PBE run on VP2O7 (Cm) finished: magnetic moment = 0.00 μB per atom
r2SCAN run on Ni1 Si1 W1 (Cmcm, #63) finished: magnetic moment = 0.00 μB per atom
r2SCAN+D4 run on H2 I2 P1 (C2, #5) finished: magnetic moment = 0.00 μB per atom
r2SCAN run on Bi1 Ce2 Ga1 In4 (I4/mmm, #139) finished: magnetic moment = 0.00 μB per atom
r2SCAN+rVV10 run on Eu2BiO4Cl (P4mm) (remark: the magnetic order is undecided) finished: magnetic moment = 1.50 μB per atom
PBE run on Cs2Ag2TiSe4 (P42/mcm) finished: magnetic moment = 0.00 μB per atom
r2SCAN run on Eu1 N2 O2 Si2 (Cmc21, #36) (remark: the magnetic order is undecided) finished: magnetic moment = 1.00 μB per atom
r2SCAN+rVV10 run on Ba1 F5 I1 Pb2 (P4/nmm, #129) finished: magnetic moment = 0.00 μB per atom
r2SCAN+rVV10 run on S4 Sn1 Sr2 Tl2 (P-3m1, #164) finished: magnetic moment = 0.00 μB per atom
r2SCAN run on As1 Na1 Zn1 (P4/nmm, #129) finished: magnetic moment = 0.00 μB per atom
r2SCAN+U run on Li2 Mn2 O5 (C2, #5) finished: magnetic moment = 0.67 μB per atom
PBE run on Bi3 Br2 Ge1 Ir1 (Cm, #8) finished: magnetic moment = 0.00 μB per atom
r2SCAN run on Ca2 Mn1 Sb2 (Ibam, #72) finished: magnetic moment = 0.00 μB per atom
HSE06 run on matlockite-type BaClF (P4/nmm, #129) finished: magnetic moment = 0.00 μB per atom
r2SCAN run on Eu1 Ge1 N1 (P4/nmm, #129) finished: magnetic moment = 2.24 μB per atom
PBE run on Be1 Sc1 Si1 (P63/mmc, #194) finished: magnetic moment = 0.00 μB per atom